When Cs2Al4SiP6 in P-4m2 is calculated with HSE06 with spin-orbit coupling, the calculated band gap is 0.79 eV.
We ran PBEsol on Sc3C2F in Cmcm and found that its density is 3.98 g/cm³, its energy above competing phases is 55 meV/atom and its states at Fermi level is 0.13 per eV per atom.
When a Ba4 Ge3 Sr1(001) slab in I4/mcm is calculated with PBEsol, the surface energy is 0.51 J/m2.
When Co7 Os1 Pt24 in Pm$\bar{3}$m is calculated with r2SCAN, the volume is 14.6 Å³/atom.
When Au7 Cu11 Si2 in P1 is calculated with r2SCAN, the density is 12.82 g/cm³, the energy above competing phases is 39 meV/atom, the cohesive energy is 3.83 eV/atom and the states at Fermi level is 0.31 per eV per atom.
We ran band alignment in G0W0 (on r²SCAN's bands) on an Al1 Ba3 H1 O4(112) slab in I4/mcm (remark: about 2.1 eV more on a face of like energy) and found that its ionisation energy by G0W0 at the most stable face is 4.11 eV and its electron affinity by G0W0 is -1.77 eV.
When F3 N1 Y2 in I$\bar{4}$2d is calculated with r²SCAN0, the net magnetic moment is 0.00 μB/atom.
We ran r2SCAN on C2 Mo1 N2 Ta1 Zr4 in Pmma and found that its calculated band gap is 0.00 eV.